DFT results

1. C<sub>14</sub>H<sub>9</sub>BrN<sub>2</sub> (P2<sub>1</sub>): r2SCAN+rVV10 mean Bader effective charge Q<sub>B</sub> of C 0.14 e, mean Bader effective charge Q<sub>B</sub> of H 0.08 e, mean Bader effective charge Q<sub>B</sub> of N -1.27 e, mean Bader effective charge Q<sub>B</sub> of Br -0.08 e